Calculated properties

1. monoclinic Ti$_2$Te$_2$O$_5$F$_5$ (space group P2$_1$/m): r2SCAN+U+rVV10 closest Ti–F contact distance 1.81 Å, closest Te–O contact distance 1.87 Å
2. trigonal ZnAg$_2$Mg$_6$ (space group P$\bar{3}$m1): DFT-r2SCAN closest Mg–Zn contact distance 2.73 Å, closest Mg–Ag contact distance 2.81 Å
3. cubic La$_3$CsF$_{10}$ (space group Fm$\bar{3}$m): DFT-r2SCAN closest La–F contact distance 2.36 Å, closest Cs–F contact distance 3.01 Å
4. triclinic Li$_3$FeVP$_4$O$_{14}$ (space group P1): r2SCAN+U closest P–O contact distance 1.50 Å, closest Li–O contact distance 1.89 Å, closest V–O contact distance 1.97 Å, closest Fe–O contact distance 1.99 Å
5. tetragonal Ce$_2$PoO$_2$ (space group I4/mmm): DFT-r2SCAN closest Ce–O contact distance 2.37 Å, closest Ce–Po contact distance 3.60 Å
6. trigonal Ru$_2$MgRbO$_8$ (space group P$\bar{3}$): DFT-r2SCAN closest Ru–O contact distance 1.73 Å, closest Mg–O contact distance 2.06 Å, closest Rb–O contact distance 3.12 Å
7. cubic In$_2$La$_6$ON (space group Fm$\bar{3}$m): r2SCAN+rVV10 closest La–N contact distance 2.52 Å, closest La–O contact distance 2.56 Å, closest La–In contact distance 3.60 Å
8. trigonal Mo$_2$YTlO$_8$ (space group P$\bar{3}$m1): DFT-r2SCAN closest Mo–O contact distance 1.72 Å, closest Y–O contact distance 2.24 Å, closest Tl–O contact distance 2.97 Å
9. tetragonal Ga$_2$Ni$_2$Zr (space group P4/nmm): DFT-r2SCAN closest Ni–Ga contact distance 2.26 Å, closest Zr–Ni contact distance 2.89 Å
10. DyYS2Br2 (space group Pmm2): r2SCAN+rVV10 closest Dy–S contact distance 2.71 Å, closest Y–S contact distance 2.71 Å, closest Dy–Br contact distance 2.80 Å, closest Y–Br contact distance 2.81 Å
11. Y2Pt4SnGe3 (space group P-4m2): DFT-r2SCAN closest Pt–Ge contact distance 2.40 Å, closest Pt–Sn contact distance 2.66 Å, closest Y–Ge contact distance 3.14 Å
12. NaPuSnBr6 (space group P-31c): r2SCAN+rVV10 closest Pu–Br contact distance 2.87 Å, closest Na–Br contact distance 2.91 Å, closest Sn–Br contact distance 2.97 Å
13. monoclinic YDy$_2$Cs$_3$Te$_6$ (space group C2/m): r2SCAN+rVV10 closest Dy–Te contact distance 3.10 Å, closest Y–Te contact distance 3.10 Å, closest Cs–Te contact distance 3.77 Å
14. hexagonal GaIn$_2$Y$_6$ (space group P$\bar{6}$2m): DFT-r2SCAN closest Y–Ga contact distance 2.95 Å, closest Y–In contact distance 3.25 Å
15. orthorhombic In$_3$Mg$_{13}$ (space group Amm2): DFT-r2SCAN closest Mg–In contact distance 3.11 Å, Mg–Mg nearest-neighbor distance 3.14 Å
16. tetragonal Al$_4$AuAg$_3$Y$_2$ (space group P$\bar{4}$m2): DFT-r2SCAN closest Ag–Al contact distance 2.48 Å, closest Au–Al contact distance 2.57 Å, closest Y–Ag contact distance 3.27 Å
17. monoclinic In$_5$Ir$_2$Sc$_4$ (space group P2/m): DFT-r2SCAN closest Sc–Ir contact distance 2.64 Å, closest Ir–In contact distance 2.84 Å, In–In nearest-neighbor distance 2.99 Å
18. Fe8Zn (space group I4/mmm): DFT-r2SCAN Fe–Fe nearest-neighbor distance 2.45 Å, closest Fe–Zn contact distance 2.51 Å
19. tetragonal InPdLa$_2$ (space group P4/mmm): DFT-r2SCAN closest La–Pd contact distance 3.17 Å, closest La–In contact distance 3.46 Å
20. rhombohedral FeY$_2$LiO$_6$ (space group R$\bar{3}$): r2SCAN+U closest Fe–O contact distance 1.84 Å, closest Li–O contact distance 2.00 Å, closest Y–O contact distance 2.24 Å
21. tetragonal InTiHf$_2$N (space group P4/mmm): DFT-r2SCAN closest Ti–N contact distance 2.05 Å, closest Hf–N contact distance 2.26 Å, closest Hf–In contact distance 3.05 Å
22. K3VS4 (space group Pnma): r2SCAN+rVV10 closest V–S contact distance 2.14 Å, closest K–S contact distance 3.10 Å
23. monoclinic Pt$_4$Ni$_3$Co$_2$ (space group C2/m): DFT-r2SCAN Co–Co nearest-neighbor distance 2.41 Å, closest Co–Ni contact distance 2.53 Å, closest Co–Pt contact distance 2.56 Å, closest Ni–Pt contact distance 2.56 Å
24. tetragonal InMnLiCl$_6$ (space group P4$_2$nm): r2SCAN+U closest In–Cl contact distance 2.52 Å, closest Mn–Cl contact distance 2.52 Å, closest Li–Cl contact distance 2.53 Å
25. NiIr2Ga3 (space group P4/mmm): DFT-r2SCAN closest Ni–Ga contact distance 2.51 Å, closest Ir–Ga contact distance 2.61 Å
26. tetragonal NiHf$_4$As (space group I422): DFT-r2SCAN closest Ni–As contact distance 2.67 Å, closest Hf–Ni contact distance 2.76 Å
27. Cs3Y2NpTe6 (space group C2/m): r2SCAN+rVV10 closest Y–Te contact distance 3.11 Å, closest Np–Te contact distance 3.17 Å, closest Cs–Te contact distance 3.75 Å
28. rhombohedral Cr$_2$NiSrO$_8$ (space group R$\bar{3}$): r2SCAN+U closest Cr–O contact distance 1.64 Å, closest Ni–O contact distance 2.04 Å, closest Sr–O contact distance 2.85 Å
29. BaGe2F6 (space group C2/c): DFT-r2SCAN closest Ge–F contact distance 1.85 Å, closest Ba–F contact distance 2.66 Å
30. SrCaH4 (space group Pnma): DFT-r2SCAN closest Ca–H contact distance 2.21 Å, closest Sr–H contact distance 2.42 Å
31. monoclinic OsOI$_2$Cl (space group C2/m): r2SCAN+rVV10 closest Os–O contact distance 1.84 Å, closest Os–Cl contact distance 2.32 Å, closest Os–I contact distance 2.67 Å
32. orthorhombic Rh$_2$CaSr$_2$ (space group Immm): DFT-r2SCAN Rh–Rh nearest-neighbor distance 2.63 Å, closest Ca–Rh contact distance 2.90 Å, closest Sr–Rh contact distance 3.18 Å